At the r2SCAN+U level, Rb₂V₃O₈ in P4bm shows an elastic shear modulus of 21.4 GPa, a Young modulus of 54.9 GPa, a Poisson's ratio ν of 0.28, a ρ of 3.38 g/cc, a hydrostatic bulk modulus of 31.2 GPa and a universal anisotropic index of 2.3.
At the r²SCAN level, Mo6GeSi in Pm-3 shows a molybdenum electric field gradient (Vzz) of 3.84 ×10²¹ V/m², an electric field gradient asymmetry η at the molybdenum nucleus of 0.45, a magnitude of the Mo quadrupole coupling constant of 2.04 MHz, a position of the highest-frequency peak in the molybdenum NQR spectrum of 0.591 MHz, a germanium electric field gradient (Vzz) of 0.00 ×10²¹ V/m² and a silicon electric field gradient (Vzz) of 0.00 ×10²¹ V/m².
At the r²SCAN level, Sc₂FeGe₂ in Pbam shows an elastic tensor component C44 of 97.2 GPa, an elastic tensor component C55 of 75.3 GPa and an elastic tensor component C66 of 80.3 GPa.
According to r2SCAN+rVV10, CaLa₄Bi₅ in Immm has a bismuth 6p band centre (filled states only, Fermi level at zero) of -1.21 eV.
According to r²SCAN, LaNiRhGaSn in P4/nmm has a volume per atom of 19.5 Å³/atom.
According to r²SCAN, CaLa3In12 in P4/mmm has a CIE L* of 90, an a* of -2, a b* of 4 and a CIELAB chroma C* of 4.
At the r²SCAN level, Hf3ZrNi2 in Fmm2 shows an avg. Bader charge (Hf) of 0.73 e, an avg. Bader charge (Zr) of 0.85 e and an avg. Bader charge (Ni) of -1.53 e.
At the r²SCAN level, SmTl3 in Pm-3m shows a Fermi-level density of states of 0.47 per eV per atom.